Q: What does ωB97M-V//ωB97X-D3(BJ) give for the gas-phase dissociative electron attachment e⁻ + Si(SiMe3)Cl3 → SiCl3 + SiMe3⁻ (remark: not checked against measurements)?
A: The thermodynamic threshold (T = 0 K) is 2.74 eV.

Q: What does ωB97M-V//ωB97X-D3(BJ) give for loss of NH2 from gas-phase Ru(NH2)3⁺ to form Ru(NH2)2⁺ (remark: not checked against measurements; a ground state's spin is unsure)?
A: The reaction energy for dissociation at 0 K is 2.94 eV.

Task: estimate the ωB97M-V//r2SCAN+rVV10 result for the reaction Ru(cymene)(chd·H)* + H2 → RuH(cymene)(chd·H)* + H* (with that H on an atom that held the fragment) on methylated amorphous SiO2 (a model of SiOCH), with 2.8 Si-CH3 and 1.4 OH per nm², carrying the product of O-H* + Ru(cymene)(chd) → O-Ru(cymene)(chd·H)* (1.45 nm² supercell) (remark: not checked against measurements; a product has no bond to the surface, and might desorb; one patch of a glass that a learned potential made; other bonds change too; the slab may have a lower form).
Answer: reaction energy before product desorption, relative to the separated reactants -0.58 eV

Task: estimate the scalar-relativistic CCSD(T) result for a free pair of neutral technetium and hafnium atoms (lowest potential curve found, separated-atom asymptote set to zero) (remark: not checked against measurements; lacks spin-orbit coupling, which matters here; less sure, as one determinant describes the pair poorly).
Answer: interaction energy at a separation of 1.4 Å 22.33 eV, interaction energy at a separation of 1.5 Å 10.77 eV, interaction energy at a separation of 1.6 Å 3.944 eV, interaction energy at a separation of 1.8 Å -1.941 eV and interaction energy at a separation of 2 Å -3.263 eV

Q: What does HISS give for a regular O atom near the interface of amorphous Al2O3 on amorphous InGaZnO4 (3.9 Å into the amorphous InGaZnO4 from interface 2, total charge +1, reaction: O-H → H on another O, sought towards the channel's middle) (remark: one path at one site in one model; may include a change elsewhere in the stack; the reactants have a lower arrangement; the products have a lower arrangement; not checked against measurements)?
A: The ΔE = E_final − E_initial is -0.58 eV.

Task: estimate the harmonic transition-state theory on optB88-vdW//rev-vdW-DF2 result for splitting of RuO3(OH)* into co-products RuO3* and OH* on the (10-11) face of ruthenium (remark: the same calculation in rev-vdW-DF2 missed its lab check on barriers).
Answer: log10 of the reverse rate constant in s⁻¹ at 300 °C, per site at unit coverages 9.4

Task: estimate the DFT (r2SCAN) result for an O atom (neighbours Zn at 1.90 Å (which has 3 O), Zn at 1.96 Å (4 O), Zn at 1.97 Å (4 O), Zn at 2.00 Å (4 O); 2.68 Å from the defect) at an O vacancy (charge +2; the missing O was bonded to 1 In and 2 Zn; nearest metals In at 2.1 Å, Zn at 2.3 Å, Zn at 3.0 Å, Ga at 3.3 Å and Zn at 3.4 Å) in amorphous In-Ga-Zn oxide (In:Ga:Zn = 1:3:6) (remark: not checked against measurements; a learned potential made the glass; without the cell's charged background, about 0.2 eV higher per unit of positive charge; with the core hole its sign may differ).
Answer: initial-state O 1s core-level shift (CLS) from the mean O binding energy in the defect-free film 0.56 eV and initial-state ΔBE(O 1s) vs. the same atom without the defect 0.92 eV

Task: estimate the HSE06-D3(BJ)//r2SCAN+rVV10 result for the reaction C3H9OSi* + H2O → C3H10OSi + OH* at a full inhibitor layer of (dimethylamino)trimethylsilane (bound by SiMe3(NMe2) + H* → SiC3H9* + C2H7N; 2.7 per nm²) on amorphous Al2O3 surface bearing 7.2 OH groups per nm² (1.11 nm² supercell) (remark: r2SCAN+rVV10 missed its lab check on layers' densities and losses; a higher saddle may lie on the way; one patch of a glass that a learned potential made; other bonds change too; the slab has a lower form).
Answer: ETS − EIS, with the adsorbed state as initial state (IS) 1.33 eV and transition-state energy relative to the separated reactants 0.58 eV